Computed values

Ni₃Pt₃Ti₂ (No. 47), ε_[010] = -0.5%, uniaxial | r2SCAN | lattice parameter a: 3.723 Å | b-axis lattice constant: 3.777 Å | c lattice constant: 7.575 Å | theoretical density: 13.36 g/cm³ | mean nearest-neighbour (NN) spacing: 2.619 Å | shortest Pt nearest-neighbour distance: 2.605 Å
MnC₁₈N₅H₁₆O₄ (No. 2) | rev-vdW-DF2 (remark: doubtful) | harmonic mean of the directional hole effective masses: 1.333 mₑ